the reaction Ru(cyclo[C(CHCH3)CHCHCHCH])* → Ru* + cyclo[C(CHCH3)CHCHCHCH]* on Ru(0001) by harmonic transition-state theory on rev-vdW-DF2 (remark: this method missed its lab check on barriers; an adsorbate's ring lies on the surface, and has nearly left its metal; the barrier may be too low, as DFT didn't follow the whole path) -> log10 of the forward rate constant in s⁻¹ (200 °C) 7.8, log10 of the forward rate constant in s⁻¹ (300 °C) 8.8, log10 of the forward rate constant in s⁻¹ (400 °C) 9.4
the reaction Al(CH3CH(CH2)CH3)2(Cp)* → Al(CH3CH(CH2)CH3)(Cp)* + CH3CH(CH2)CH3* on Al/Cu-terminated θ-CuAl2(101) by harmonic transition-state theory on RPBE//rev-vdW-DF2 (remark: the reactant is unbound in this method, so this means little) -> log10 of the forward rate constant in s⁻¹ (200 °C) 6.3, log10 of the forward rate constant in s⁻¹ (300 °C) 7.3, log10 of the forward rate constant in s⁻¹ (400 °C) 8.0
the reaction CH2CHCHCH* → CH2CHCCH* + H* on Ir(100) by harmonic transition-state theory on RPBE//rev-vdW-DF2 -> log10 of the forward rate constant in s⁻¹ (200 °C) 9.9, log10 of the forward rate constant in s⁻¹ (300 °C) 10.4, log10 of the forward rate constant in s⁻¹ (400 °C) 10.8, log10 of the backward rate constant in s⁻¹ (300 °C, per site at unit coverages) 6.7
formation of C₂H₅* and I* from CH₃CH₂I* on the Mo(110) slab with Cp preadsorbed at a surface density of 2.3 nm⁻², in-plane cell area 1.75 nm² by harmonic transition-state theory on rev-vdW-DF2 (remark: this method missed its lab check on clean surfaces' barriers) -> log10 of the forward rate constant in s⁻¹ (200 °C) 10.3, log10 of the forward rate constant in s⁻¹ (300 °C) 10.8, log10 of the forward rate constant in s⁻¹ (400 °C) 11.1, log10 of the backward rate constant in s⁻¹ (300 °C, per site at unit coverages) -7.2